Calculated properties

Q: What does ωB97X-D3(BJ) give for gaseous GeH2F2⁺ (doublet, cation of: difluorogermane)?
A: The H–Ge–H interatomic angle is 100 degrees.